ZrSnSi2O8 (No. 1) by PBE (remark: doubtful: the cell and its end members may not have kept one structure) → E_mix (ref. SnSiO4 and ZrSiO4, both P21) 22.76 meV per atom